Relaxed structures from a DFT study of Mg on In's site at the In core of the 30° Shockley partial in InP (F-43m)

They can include metastable forms and reference structures, such as a clean host or a free molecule. Learned potentials proposed many of the starting structures, and made any amorphous part.

The defect in the dipole's cell (In287MgP288, net moment 1 μB), relaxed in r2SCAN:
576
Lattice="22.3452 -20.4671 0.9988 21.172 20.4671 -0.9253 0 0 16.707" pbc="T T T"
P 13.006 9.79 -0.404
P 27.513 9.772 -0.256
In 15.435 10.63 -0.275
In 29.909 10.64 -0.341
P 15.467 13.192 -0.252
P 17.895 6.389 -0.226
P 25.145 6.374 -0.192
In 20.315 7.227 -0.189
In 27.556 7.213 -0.243
P 20.285 9.783 -0.206
In 22.7 10.627 -0.201
P 22.7 13.184 -0.163
In 17.892 14.041 -0.173
In 25.107 14.033 -0.198
In 25.218 3.819 -0.128
P 17.966 16.6 -0.081
P 25.13 16.59 -0.116
In 20.39 17.469 -0.058
In 15.859 0.442 0.035
In 22.941 0.415 0.028
P 13.522 -0.481 0.14
In 28.001 -2.978 0.24
In 13.548 -3.037 0.293
P 30.529 -7.228 0.393
P 32.971 -3.74 0.375
In 11.176 -6.571 0.484
In 32.947 -6.324 0.487
P 11.226 -4.053 0.493
P 8.736 -7.283 0.618
In 6.347 -3.008 0.738
In 35.415 -2.951 0.839
P 6.394 -0.443 0.872
In 4.06 0.469 0.993
P 42.963 -0.439 1.098
In 40.57 0.43 1.162
P 4.409 3.004 1.244
P 35.65 -0.412 1.265
In 6.861 3.833 1.305
P 6.923 6.39 1.421
In 35.943 3.899 1.492
P 9.976 -0.639 1.631
P 35.973 6.449 1.561
In 9.36 7.205 1.618
P 11.893 2.921 1.718
P 33.547 3.189 1.731
In 31.166 7.28 1.737
P 31.128 9.832 1.726
In 11.795 10.67 1.666
In 14.303 3.826 1.845
P 14.245 6.384 1.765
P 28.77 6.383 1.833
P 16.654 9.787 1.825
In 26.316 10.622 1.841
In 28.834 3.819 1.931
P 21.525 6.377 1.906
In 16.67 7.229 1.853
In 23.94 7.221 1.898
P 23.905 9.778 1.884
In 19.076 10.632 1.881
P 19.093 13.191 1.918
P 26.306 13.18 1.875
In 21.509 14.043 1.935
P 19.182 2.976 1.955
P 26.426 2.973 1.961
In 21.596 3.822 1.972
P 21.568 16.601 2.027
In 23.979 17.467 1.999
P 24.175 -0.442 2.114
P 31.312 -0.436 2.062
In 12.245 0.409 2.143
In 19.347 0.427 2.136
In 26.573 0.422 2.082
In 33.544 0.728 2.144
In 21.942 -16.616 2.247
P 16.946 -0.427 2.185
P 19.536 -17.48 2.293
P 22.008 -14.059 2.334
In 24.423 -13.208 2.34
In 21.995 -6.391 2.34
P 21.929 -3.836 2.264
In 17.101 -2.981 2.299
In 24.342 -2.992 2.273
In 17.198 -13.188 2.395
P 17.205 -10.634 2.425
P 24.447 -10.649 2.372
In 19.611 -9.791 2.374
In 26.868 -9.804 2.418
P 19.584 -7.235 2.357
P 26.86 -7.244 2.387
In 14.751 -6.406 2.447
P 14.708 -3.848 2.408
P 29.242 -3.832 2.362
In 31.666 -2.957 2.414
In 29.282 -6.392 2.462
In 9.963 -3.105 2.476
P 31.727 -10.686 2.563
In 12.372 -9.823 2.569
P 12.356 -7.27 2.608
P 34.163 -7.221 2.602
In 7.534 -6.439 2.716
In 36.598 -6.406 2.825
P 7.559 -3.886 2.775
In 7.826 0.429 2.802
P 36.659 -3.844 2.912
In 39.106 -3.01 3.013
P 2.975 -0.439 3.1
P 39.364 -0.459 3.232
In 0.587 0.437 3.159
In 36.994 0.42 3.322
P 8.137 2.929 3.377
P 37.108 2.984 3.561
In 10.594 3.725 3.746
P 10.585 6.309 3.729
In 34.734 7.264 3.661
Mg 32.351 3.982 3.804
P 32.346 6.469 3.795
In 13.002 7.213 3.836
P 13.006 9.787 3.775
In 29.931 10.652 3.831
In 27.565 7.23 3.921
P 27.527 9.789 3.92
In 15.432 10.637 3.903
P 15.456 13.201 3.928
P 15.526 2.971 3.971
P 30.049 2.988 3.991
In 17.954 3.818 4.029
In 25.218 3.822 4.043
P 17.888 6.375 3.953
P 25.154 6.379 3.982
In 20.309 7.222 3.989
P 20.287 9.78 3.971
In 22.703 10.63 3.976
P 22.716 13.191 4.012
In 17.882 14.041 4.008
In 25.127 14.048 3.978
In 30.073 0.454 4.13
P 22.813 2.971 4.068
P 17.944 16.6 4.107
P 25.192 16.612 4.059
In 20.367 17.463 4.123
P 27.72 -0.466 4.206
P 20.581 -0.437 4.21
In 15.66 0.425 4.237
In 22.975 0.42 4.193
P 23.134 -17.473 4.334
In 25.554 -16.611 4.34
In 20.719 -2.989 4.347
In 18.33 -16.618 4.392
P 25.63 -14.055 4.434
In 20.798 -13.206 4.428
P 23.207 -7.244 4.436
In 18.377 -6.394 4.449
P 25.562 -3.851 4.381
P 18.318 -3.839 4.38
In 27.981 -3.002 4.425
P 13.221 -0.436 4.369
P 18.392 -14.058 4.47
In 28.054 -13.21 4.501
P 20.814 -10.647 4.461
P 28.09 -10.648 4.518
In 15.999 -9.798 4.524
In 23.227 -9.801 4.457
P 15.976 -7.246 4.518
In 25.625 -6.405 4.464
In 13.475 -2.988 4.475
P 13.606 -10.655 4.619
In 30.517 -9.8 4.632
P 30.529 -7.227 4.572
P 32.984 -3.748 4.556
In 11.114 -6.362 4.67
In 32.951 -6.332 4.665
P 11.058 -3.768 4.687
P 8.732 -7.259 4.795
In 6.435 -3 4.906
In 35.441 -2.983 5.002
P 6.739 -0.44 4.996
In 4.294 0.428 5.135
P 42.879 -0.443 5.287
In 33.538 0.712 5.331
P 35.775 -0.456 5.406
In 40.492 0.435 5.363
P 4.448 2.982 5.411
In 6.886 3.817 5.462
P 6.934 6.379 5.584
In 35.933 3.896 5.669
P 35.971 6.445 5.729
P 33.54 3.152 5.838
In 9.365 7.205 5.787
In 11.796 10.671 5.843
P 11.842 2.887 5.926
P 14.231 6.36 5.947
In 31.158 7.29 5.866
P 31.125 9.839 5.916
In 14.274 3.795 6.035
In 28.804 3.828 6.021
P 28.764 6.391 6.006
In 16.659 7.217 6.028
P 16.65 9.779 5.998
In 26.315 10.616 6.016
P 19.19 2.976 6.13
P 26.406 2.971 6.144
In 21.602 3.821 6.148
P 21.528 6.376 6.082
In 23.942 7.218 6.07
P 23.904 9.775 6.06
In 19.073 10.626 6.056
P 19.095 13.186 6.09
P 26.3 13.173 6.058
In 21.511 14.042 6.105
P 31.417 -0.405 6.187
P 21.574 16.602 6.191
In 23.985 17.476 6.156
P 16.968 -0.436 6.283
P 24.144 -0.448 6.307
In 19.363 0.425 6.271
In 26.532 0.421 6.279
In 21.927 -16.613 6.427
P 19.518 -17.477 6.471
P 22.001 -14.056 6.511
In 24.415 -13.199 6.519
P 24.446 -10.642 6.548
P 19.58 -7.238 6.542
In 21.991 -6.395 6.522
P 14.709 -3.858 6.534
P 21.923 -3.841 6.45
P 29.254 -3.822 6.538
In 17.101 -2.989 6.455
In 24.335 -2.996 6.455
In 17.197 -13.191 6.57
P 17.202 -10.636 6.609
In 19.608 -9.794 6.556
In 26.868 -9.799 6.598
P 26.864 -7.239 6.564
In 14.756 -6.414 6.604
In 29.287 -6.384 6.641
In 31.677 -2.93 6.584
In 12.104 0.402 6.565
P 31.729 -10.687 6.738
In 12.371 -9.829 6.695
P 12.359 -7.278 6.697
P 34.161 -7.221 6.783
In 7.528 -6.454 6.905
In 9.927 -3.104 6.916
In 36.593 -6.395 7.012
P 7.528 -3.906 6.997
P 36.64 -3.832 7.114
In 39.084 -2.991 7.198
P 3.004 -0.428 7.188
In 7.683 0.446 7.23
In 0.608 0.437 7.274
P 39.274 -0.435 7.435
In 36.88 0.47 7.566
P 8.093 2.966 7.579
P 9.933 -0.629 7.742
P 37.099 3.015 7.748
In 34.754 7.274 7.831
In 10.562 3.745 7.942
P 10.576 6.324 7.908
In 32.363 3.893 7.951
P 32.347 6.451 7.953
In 12.998 7.217 8.013
P 13.006 9.79 7.951
In 29.909 10.64 8.011
P 15.556 2.976 8.145
P 29.99 3.006 8.134
P 17.896 6.389 8.129
In 27.555 7.215 8.096
P 20.286 9.782 8.148
P 27.513 9.773 8.1
In 15.434 10.635 8.077
P 15.464 13.199 8.099
In 30.161 0.468 8.239
In 17.97 3.836 8.201
In 25.212 3.819 8.229
P 25.144 6.374 8.163
In 20.316 7.226 8.165
In 22.701 10.626 8.152
P 22.7 13.184 8.19
In 17.89 14.045 8.178
In 25.107 14.032 8.155
P 25.131 16.589 8.238
P 22.806 2.966 8.252
P 17.962 16.604 8.269
In 20.387 17.471 8.293
P 20.534 -0.434 8.397
P 27.775 -0.437 8.353
In 15.861 0.442 8.39
In 22.939 0.414 8.383
P 23.142 -17.475 8.499
In 25.563 -16.614 8.498
In 20.7 -2.986 8.525
P 13.523 -0.481 8.494
In 18.33 -16.615 8.575
P 18.391 -14.057 8.648
P 25.633 -14.057 8.599
In 20.797 -13.205 8.607
P 20.818 -10.647 8.639
In 23.23 -9.799 8.636
P 23.214 -7.242 8.613
In 18.36 -6.392 8.628
In 25.631 -6.397 8.64
P 18.293 -3.834 8.56
P 25.573 -3.841 8.556
In 13.548 -3.037 8.647
In 27.991 -2.98 8.596
In 28.061 -13.223 8.668
P 28.092 -10.658 8.692
In 15.98 -9.798 8.701
P 15.953 -7.24 8.699
P 30.528 -7.231 8.749
P 32.974 -3.745 8.732
P 13.572 -10.633 8.795
In 30.517 -9.805 8.807
In 11.176 -6.571 8.836
In 32.947 -6.326 8.843
P 11.227 -4.054 8.848
P 8.736 -7.284 8.975
In 6.348 -3.008 9.091
In 35.415 -2.925 9.197
P 6.394 -0.444 9.225
In 4.06 0.469 9.346
P 42.945 -0.436 9.443
In 40.546 0.428 9.502
P 35.609 -0.391 9.611
P 4.411 3.003 9.598
In 6.862 3.833 9.659
P 6.923 6.39 9.775
In 35.921 3.889 9.86
P 35.966 6.439 9.905
P 9.976 -0.639 9.985
P 33.518 3.127 10.049
In 9.361 7.206 9.972
In 31.15 7.28 10.049
In 11.795 10.672 10.021
P 11.893 2.921 10.072
P 14.245 6.384 10.119
P 31.13 9.828 10.083
In 14.303 3.827 10.199
P 28.763 6.386 10.185
In 16.67 7.23 10.206
P 16.653 9.789 10.176
P 23.904 9.778 10.239
In 19.075 10.634 10.233
In 26.314 10.623 10.194
P 26.305 13.181 10.23
P 31.26 -0.453 10.348
P 19.183 2.975 10.311
P 26.426 2.969 10.32
In 21.597 3.821 10.33
In 28.826 3.827 10.251
P 21.526 6.376 10.261
In 23.94 7.221 10.252
P 19.091 13.193 10.27
In 21.507 14.045 10.287
In 26.574 0.417 10.437
P 21.565 16.603 10.378
In 23.977 17.468 10.351
P 16.948 -0.427 10.541
P 24.175 -0.442 10.47
In 12.245 0.41 10.497
In 19.349 0.426 10.493
P 19.53 -17.482 10.643
In 21.937 -16.619 10.599
P 21.927 -3.838 10.618
In 24.34 -2.993 10.627
P 22.005 -14.061 10.686
In 17.197 -13.194 10.747
In 24.42 -13.211 10.694
P 24.444 -10.652 10.726
In 19.607 -9.795 10.728
P 19.582 -7.238 10.711
P 26.855 -7.249 10.74
In 21.993 -6.393 10.693
P 29.23 -3.841 10.714
In 17.101 -2.982 10.653
In 33.505 0.663 10.682
P 17.2 -10.639 10.777
In 26.865 -9.808 10.772
In 14.751 -6.408 10.8
In 29.276 -6.398 10.817
P 14.708 -3.849 10.762
In 9.963 -3.105 10.831
In 31.647 -2.951 10.755
P 31.728 -10.686 10.917
In 12.374 -9.825 10.916
P 12.356 -7.272 10.961
P 34.163 -7.219 10.958
In 7.534 -6.439 11.071
P 7.559 -3.886 11.13
In 36.597 -6.398 11.178
In 7.825 0.429 11.156
P 36.658 -3.838 11.266
In 39.105 -3.006 11.366
P 2.968 -0.438 11.45
In 0.578 0.436 11.505
P 39.366 -0.458 11.581
In 36.979 0.384 11.682
P 8.137 2.929 11.731
P 37.1 2.963 11.911
In 34.773 7.266 12.014
In 10.594 3.725 12.1
P 10.585 6.31 12.083
P 32.343 6.516 12.15
P 13.006 9.788 12.128
In 32.38 3.99 12.163
In 13.002 7.214 12.19
In 29.928 10.65 12.186
P 15.525 2.97 12.325
P 30.037 2.971 12.33
P 17.887 6.376 12.306
P 25.154 6.378 12.338
In 20.308 7.223 12.342
In 27.562 7.232 12.277
P 20.286 9.782 12.323
P 27.525 9.789 12.275
In 15.432 10.637 12.255
In 22.701 10.632 12.329
P 15.455 13.201 12.279
In 25.125 14.05 12.331
P 22.819 2.971 12.425
In 17.952 3.818 12.383
In 25.224 3.821 12.403
P 22.714 13.193 12.365
In 17.881 14.042 12.361
P 25.19 16.613 12.412
In 30.125 0.396 12.481
P 17.944 16.6 12.46
In 20.366 17.464 12.476
P 27.737 -0.451 12.563
P 20.588 -0.436 12.567
In 15.66 0.425 12.591
In 22.984 0.42 12.554
P 23.134 -17.474 12.684
In 18.319 -16.625 12.741
In 25.553 -16.612 12.692
P 18.319 -3.84 12.734
P 25.563 -3.847 12.735
In 20.72 -2.988 12.702
P 13.221 -0.437 12.722
P 18.389 -14.064 12.822
P 25.629 -14.055 12.786
In 20.796 -13.208 12.781
P 20.812 -10.648 12.815
In 23.226 -9.801 12.81
P 23.207 -7.243 12.79
In 18.377 -6.395 12.803
In 25.626 -6.402 12.817
In 13.475 -2.989 12.828
In 27.982 -2.994 12.777
In 28.054 -13.209 12.855
P 28.091 -10.647 12.871
In 16 -9.801 12.878
P 15.975 -7.249 12.871
P 30.533 -7.223 12.924
P 32.989 -3.729 12.9
P 13.601 -10.657 12.973
In 30.519 -9.797 12.985
In 11.114 -6.364 13.023
In 32.951 -6.313 13.016
P 11.058 -3.77 13.041
P 8.732 -7.262 13.15
In 6.433 -2.999 13.259
P 6.735 -0.438 13.348
In 35.457 -2.97 13.366
In 4.289 0.428 13.486
In 33.597 0.653 13.488
P 42.882 -0.443 13.639
In 40.495 0.432 13.714
P 35.845 -0.471 13.819
P 4.447 2.983 13.763
In 6.885 3.817 13.816
P 6.934 6.379 13.938
In 35.956 3.898 14.019
P 35.978 6.446 14.091
In 9.365 7.206 14.141
P 33.572 3.101 14.212
In 11.795 10.675 14.195
P 11.841 2.887 14.279
P 14.23 6.36 14.3
In 31.147 7.288 14.268
P 31.129 9.834 14.268
In 14.273 3.795 14.388
In 28.826 3.829 14.406
P 21.527 6.377 14.434
P 28.761 6.388 14.362
In 16.658 7.217 14.381
In 23.941 7.22 14.425
P 16.649 9.778 14.35
P 23.902 9.776 14.413
In 19.072 10.626 14.409
In 26.312 10.617 14.371
P 19.094 13.186 14.443
P 26.298 13.173 14.411
P 19.189 2.976 14.483
P 26.427 2.97 14.497
In 21.602 3.822 14.502
In 21.51 14.043 14.459
P 21.574 16.602 14.544
In 23.984 17.477 14.51
P 16.968 -0.437 14.636
P 31.48 -0.378 14.559
In 19.363 0.426 14.625
In 26.561 0.419 14.647
P 24.165 -0.442 14.668
P 19.52 -17.479 14.817
In 21.928 -16.614 14.776
P 21.927 -3.837 14.805
In 17.101 -2.989 14.809
In 24.34 -2.993 14.81
P 22.002 -14.056 14.864
In 17.207 -13.189 14.925
In 24.415 -13.198 14.871
P 24.447 -10.641 14.901
In 19.61 -9.792 14.909
P 19.582 -7.236 14.896
P 26.866 -7.236 14.917
In 21.993 -6.393 14.875
P 14.709 -3.858 14.888
P 29.259 -3.816 14.887
In 31.679 -2.906 14.925
In 12.103 0.402 14.917
P 17.203 -10.635 14.964
In 26.869 -9.797 14.951
In 14.756 -6.414 14.958
In 29.29 -6.379 14.991
P 31.729 -10.686 15.091
In 12.375 -9.829 15.056
P 12.359 -7.278 15.051
P 34.16 -7.217 15.133
In 7.527 -6.453 15.257
P 7.527 -3.905 15.349
In 9.926 -3.104 15.269
In 36.596 -6.404 15.367
P 36.651 -3.845 15.47
P 3.005 -0.427 15.541
In 39.09 -2.993 15.555
In 0.609 0.437 15.627
In 7.681 0.446 15.582
P 39.318 -0.441 15.808
In 36.932 0.467 15.929
P 8.091 2.966 15.933
P 9.931 -0.629 16.094
P 37.118 3.014 16.096
In 34.759 7.278 16.196
In 10.562 3.744 16.296
In 32.392 3.885 16.322
P 10.576 6.323 16.262
P 32.356 6.446 16.327
In 12.997 7.217 16.366
P 15.555 2.976 16.497
P 30.013 3.008 16.51
In 30.212 0.469 16.606
P 22.81 2.968 16.601
In 17.968 3.837 16.553
P 20.536 -0.432 16.749
P 27.816 -0.431 16.726
P 23.141 -17.474 16.851
In 18.345 -16.613 16.925
In 25.563 -16.613 16.851
P 18.295 -3.832 16.913
P 25.581 -3.836 16.91
In 20.702 -2.984 16.879
P 18.396 -14.054 17.004
P 25.633 -14.056 16.952
In 20.802 -13.202 16.961
In 28.061 -13.221 17.021
P 28.092 -10.656 17.045
P 20.821 -10.644 16.992
In 23.233 -9.796 16.989
P 23.218 -7.238 16.966
In 18.362 -6.39 16.981
In 25.636 -6.392 16.993
In 15.982 -9.796 17.057
P 15.955 -7.238 17.053
P 13.574 -10.63 17.153
In 30.518 -9.803 17.16
